Simulation summary

| crystal | symmetry | case | theory | Seebeck coefficient (1e+18 cm⁻³ doping, 900 K) [uV/K] | Seebeck coefficient (1e+19 cm⁻³ doping, 900 K) [uV/K] | Seebeck coefficient (1e+20 cm⁻³ doping, 900 K) [uV/K] | Seebeck coefficient (1e+21 cm⁻³ doping, 900 K) [uV/K] |
|---|---|---|---|---|---|---|---|
| AgAlTeS | I212121, no. 24 | p-type conduction | r2SCAN + SOC | 730 | 532 | 340 | 170 |